DFT results

Task: estimate the LDA result for the magnesium zinc selenide MgZnSe2 in R3m, no. 160.
Answer: average volume per atom 23.6 Å³ per atom

Task: estimate the PBE result for a two-dimensional crystal of cadmium fluoride.
Answer: a-axis length 3.552 angstrom, mean NN distance 2.279 angstrom, vertical height h between the lowest and highest atoms 1.987 angstrom, shortest Cd–neighbor distance in the first coordination shell 2.279 angstrom and first-shell Cd bond distance (max.) 2.279 angstrom

Task: estimate the PET-OMat-S (machine-learned potential) result for TiTaGe2Si2 in F222 (-2.25% uniaxial strain along [100], other dimensions held).
Answer: strain energy 7.149 meV per atom and axial stress under uniaxial loading (tensile positive) -6.862 GPa

Q: What does PBE give for the tungsten molybdenum chromium nitride WMo2CrN4 in P-3m1, no. 164?
A: The density of states within about 0.2 eV of the Fermi energy is 0.461 states/eV per atom.

Q: What does PBEsol give for Au2Bi intermetallic in Fd-3m, no. 227?
A: The volumetric mass density is 15.81 g cm⁻³, the mean NN distance is 2.980 angstrom, the a-axis length is 7.971 angstrom and the average of the 16 shortest interatomic distances from the Bi site is 3.341 angstrom.
Experiment gives it a density of 15.46 g/cm³ (maldonite, directly measured) and a = 7.958 Å (maldonite (Cu2Mg type), 298 K, X-ray diffraction).

Task: estimate the PBEsol result for the lutetium scandium aluminum oxide LuScAl4O8 in C2/m, no. 12 (constrained to the LuScFe4O8 lattice).
Answer: mean NN distance 1.913 angstrom and average of the 5 shortest interatomic distances from the Al site 1.954 angstrom

Task: estimate the PBE result for the lanthanum cobalt zirconium oxide La2CoZrO6 in Fm-3m, no. 225 (remark: not the ground state; doubtful).
Answer: density of states within about 0.2 eV of the Fermi energy 0.566 states/eV per atom and degree of spin polarisation around E_F -71.07 %

Q: What does PBE give for In3Al2As2Sb3 in Imm2 (+3% shear strain between [010] and [100])?
A: The mean NN distance is 2.686 angstrom, the shortest As–neighbor distance in the first coordination shell is 2.567 angstrom and the first-shell As bond distance (max.) is 2.709 angstrom.

Q: What does LDA give for the zirconium platinum sulfide ZrPtS4 in P3m1, no. 156 (remark: doubtful: the gap is so narrow that the bands may be inverted)?
A: The electron band mass is 0.54 m0.

Task: estimate the HSE06 result for a two-dimensional crystal of HfSnS2Se2 (uniaxially strained in-plane by +2%, normal to a shortest lattice vector, remaining dimensions unchanged) (remark: doubtful).
Answer: CBM depth below vacuum 6.12 eV

Q: What does GW (G₀W₀@PBE) give for the potassium thallium bromide KTlBr2 in P-3m1, no. 164 (constrained to the KTlI2 lattice)?
A: The theoretical lowest direct band-gap energy E_dir is 5.242 eV.

Q: What does GW (G₀W₀@PBE) give for HfSiC2 in R3m, no. 160 (9 GPa)?
A: The theoretical band gap is 1.60 eV.